Formula  Case  Functional  Remark  Result
aminated m-HfO2(001) with 3.8 NH2 and 3.8 OH per nm², all in bridging positions  one impact of a neutral 25 eV Ar atom, along the surface normal, aiming point 0.1 Å from the uppermost Hf atom, trajectory missing H 1.2 Å above the top by 1.90 Å and N 0.4 Å above the top by 1.82 Å, 0 K slab, depth d > 0 below the host's highest atom, d < 0 above it  r2SCAN molecular dynamics  one trajectory, not a mean  depth of the projectile (at 1.2 fs) -3.56 Å; depth of the projectile (at 7.1 fs) -2.91 Å; depth of the projectile (at 13 fs) -2.27 Å; depth of the projectile (at 19 fs) -1.63 Å; depth of the projectile (at 25.1 fs) -1.02 Å; depth of the projectile (at 32 fs) -0.61 Å
Cl-saturated (2×1) dimer surface of Si(100), one Cl per dimer atom, after 6.8 nm⁻² of Cl→F exchange  one impact of a neutral 25 eV Ar atom, normal-incidence trajectory, lateral offset 1.31 Å from Si (2.5 Å below top) and 0.63 Å from Si (3.8 Å below top), T = 0 K, depths from the top host atom (positive into the slab)  r2SCAN molecular dynamics  one trajectory, not a mean  depth of the projectile (at 1.2 fs) -3.99 Å; depth of the projectile (at 7.1 fs) -3.34 Å; depth of the projectile (at 13 fs) -2.69 Å; depth of the projectile (at 19 fs) -2.04 Å; depth of the projectile (at 25 fs) -1.40 Å; depth of the projectile (at 31.2 fs) -0.75 Å